At the PBEsol level, monoclinic AgPt5Mg6 (001) [P2/m] (6.8 Å thick layer) shows a surface energy of 1.34 J/m². At the r²SCAN+SOC level, the (100) surface of Cu5Ge [C2/m] (15.3 Å film) (remark: doubtful: it includes the strain energy of another functional's geometry) shows a surface energy of 1.51 J/m². At the PBEsol level, orthorhombic CuFrO (100) [Cmcm] (12.2 Å thick layer) shows a surface energy of 0.20 J/m². According to HSEsol, cubic Al3V2 (001) [P4_132] (10.0 Å thick layer) (remark: doubtful: it includes the strain energy of another functional's geometry) has a surface energy of 1.90 J/m². According to HSE06, the (010) surface of AgF2 [Pbcn] (15.9 Å film) (remark: doubtful: it includes the strain energy of another functional's geometry) has a surface energy of 0.80 J/m². According to r2SCAN, tetragonal IrZr2 (101) [I4/mcm] (10.6 Å thick layer) has a surface energy of 1.88 J/m². According to HSE06, trigonal BiFr2F6 (10-10) [P-3m1] (11.4 Å thick layer) (remark: doubtful: it includes the strain energy of another functional's geometry) has a surface energy of 0.12 J/m². According to r2SCAN, monoclinic ZrTe2 (100) [C2/m] (9.5 Å thick layer) has a surface energy of 0.43 J/m². At the HSE06 level, the (110) surface of Hf2Pt2AlSb [I-42d] (6.6 Å film) (remark: doubtful: it includes the strain energy of another functional's geometry) shows a surface energy of 1.95 J/m². At the PET-OMat-S (machine-learned potential) level, trigonal Ni2H (10-10) [P-3m1] (10.9 Å thick layer) shows a surface energy of 2.12 J/m². At the HSE06 level, orthorhombic Ag3Pd (100) [Pmmn] (11.6 Å thick layer) (remark: doubtful: it includes the strain energy of another functional's geometry) shows a surface energy of 0.88 J/m². At the PET-OMAD-S (machine-learned potential) level, the (001) surface of TiPt [Pnma] (10.9 Å film) shows a surface energy of 2.08 J/m². At the HSE03 level, the (110) surface of Rh8Ni [I4/mmm] (22.5 Å film) (remark: doubtful: it includes the strain energy of another functional's geometry) shows a surface energy of 2.55 J/m². At the HSE06 level, hexagonal InTi5 (10-10) [P-62m] (4.4 Å thick layer) (remark: doubtful: it includes the strain energy of another functional's geometry) shows a surface energy of 2.29 J/m². According to HSE06, rhombohedral Al2NiSr (11-20) [R-3m] (6.3 Å thick layer) (remark: doubtful: it includes the strain energy of another functional's geometry) has a surface energy of 1.10 J/m². According to r²SCAN+SOC, orthorhombic Ti2HfSb (001) [Cmcm] (3.9 Å thick layer) (remark: doubtful: it includes the strain energy of another functional's geometry) has a surface energy of 1.82 J/m².